AgCu$_2$Sn [Amm2] was studied in PET-OMat-S (machine-learned potential), where its bulk modulus equals 93 GPa.
Within DFT-PBEsol, ordered Mg$_{0.125}$Zn$_{0.875}$S$_{0.5}$Se$_{0.5}$ [P3m1] is found to have a bulk modulus of 68 GPa.
Within DFT-PBEsol, ordered AlP$_{0.25}$As$_{0.75}$ [Amm2] is found to have a bulk modulus of 76 GPa.
Within MACE-MPA-0 (machine-learned potential), Y$_2$InSbO$_7$ [Ama2] is found to have a bulk modulus of 150 GPa.
Within DFT-PBEsol, Zr$_2$VC$_3$ [P$\bar{3}$m1] is found to have a bulk modulus of 258 GPa.
Within PET-OMat-S+D3(BJ) (machine-learned potential), Cs2SnBr4I2 [I4/mmm] is found to have a bulk modulus of 12 GPa.
TiRu$_2$RhAl$_2$ [Cmmm] was studied in PET-OMat-S (machine-learned potential), where its bulk modulus equals 202 GPa.
CdPbPAs [I2$_1$2$_1$2$_1$] was studied in DFT-PBEsol, where its bulk modulus equals 52 GPa.
Within PET-OMat-S (machine-learned potential), LaMn$_2$Ge$_2$N [Cmmm] is found to have a bulk modulus of 93 GPa.
MoGeAs [P4/nmm] was studied in DFT-PBEsol, where its bulk modulus equals 164 GPa.
Within DFT-PBEsol, Lu2Si2O7 [Fd-3m] is found to have a bulk modulus of 245 GPa.
Within DFT-PBEsol, SrMg$_2$NSb [P4/mmm] is found to have a bulk modulus of 66 GPa.
Within DFT-PBEsol, Mg$_2$La$_2$Ag$_3$AuIn$_2$ [C2] is found to have a bulk modulus of 70 GPa.
Within DFT-PBEsol, AgIn$_5$S$_8$ [P$\bar{4}$2m] is found to have a bulk modulus of 29 GPa.
InAlBAs₃ [Pmn2₁] was studied in DFT-PBEsol, where its bulk modulus equals 76 GPa.
ordered In$_{0.2}$Ga$_{0.8}$P$_{0.6}$As$_{0.4}$ [R3m] was studied in DFT-PBEsol, where its bulk modulus equals 74 GPa.
Within PET-OMat-S (machine-learned potential), Sc4Au4Sn3Ge [P-43m] is found to have a bulk modulus of 90 GPa.
Within DFT-PBEsol, ZnIn$_6$SiN$_8$ [P$\bar{4}$2m] is found to have a bulk modulus of 148 GPa.
CuPdAg$_4$ [Pmmm] was studied in hybrid DFT (HSE06), where its bulk modulus equals 104 GPa.
CsGeO6I [P312] was studied in SevenNet-0 (machine-learned potential), where its bulk modulus equals 41 GPa.
TiCoCuIn [F$\bar{4}$3m] was studied in hybrid DFT (HSE06), where its bulk modulus equals 156 GPa.
Within DFT-PBEsol, TiMoSi$_2$ [Immm] is found to have a bulk modulus of 177 GPa.
Within DFT-PBEsol, Ti$_3$Ir$_2$Pd [P4/mmm] is found to have a bulk modulus of 216 GPa.
GaB$_3$As$_3$Sb [P3m1] was studied in DFT (LDA), where its bulk modulus equals 111 GPa.